Computed values

Compound  Space group  System  Theory  Result
La2O2Te  I4/mmm  -  HSE  HSE06 Raman efficiency of the most intense line above 50 cm⁻¹ 229.6 10⁻⁹ per cm and steradian; HSE06-calculated total Raman efficiency S_tot for shifts above 50 cm⁻¹ without LO lines 405.2 10⁻⁹ per cm and steradian; integrated intensity of the strongest Raman mode normalized to the total spectral area, calculated with HSE06 57 %; HSE06 maximum zone-center phonon frequency without the non-analytical term correction 424 cm⁻¹
B2SSc2 (11-24)  P-6m2  -  r²SCAN  work function 3.42 eV
CdPbS4Si  Fdd2  -  r2SCAN+rVV10  incompressibility 39 GPa
P2S4SrY5  P-3m1  -  r2SCAN, from the optical spectrum  free-carrier plasma frequency ω_p 3.59 eV
OSc3Si  Pm-3m  -  r²SCAN  density 3.73 g/cc; E_coh 5.49 eV atom⁻¹; density of states at the Fermi energy 0.941 per eV per atom
PbNiMn2O6  R-3  double counting: following, bands: r2scan, kelvin: 600, wavelength: 633  r2SCAN+DMFT at 600 K with no U on the anions  energy gap of the paramagnetic phase in the DMFT optical-response calculation 1.8 eV; DMFT reflectance at 633 nm 23 %; DMFT absorption coefficient at 633 nm 3.4 per μm; photon energy at α = 5 × 10⁴ cm⁻¹ for an insulator in DMFT 2.0 eV; DMFT solar absorptance of an insulating film 200 nm thick 36 %
GeSe4Zn2  I-42m  -  HSE  calculated direct band gap 2.53 eV
lead antimonide (Pb4Sb3)  R-3m  -  r²SCAN  √⟨v_F²⟩ 8.19 10⁵ m/s; a-axis plasma frequency 5.09 eV; b-axis plasma frequency 5.09 eV; ω_p,c 3.35 eV
copper nickel oxide (CuNi3O7)  P-1  -  r²SCAN  maximum local moment m_max 0.98 Bohr magnetons; magnetisation μ_0M 0.00 T; energy by which FM order is favored over the best competing order -3 meV per magnetic atom
copper palladium oxide (Cu2Pd3O5)  P42/m  temperature: 300  Boltzmann equation in r2SCAN+U  mean relative phonon linewidth at 300 K (BTE, r2SCAN+U) 0.53 %; proportion of κ_lat due to intermode phonon tunnelling at 300 K (Boltzmann transport, r²SCAN+U) 0.68 %
Li2Se3Ta2Te  P3m1  -  HSE  calculated electronic band gap 0.98 eV
C7Ca6MgO21  R-3  -  DD-r2SCANH  calculated electronic band gap 9.71 eV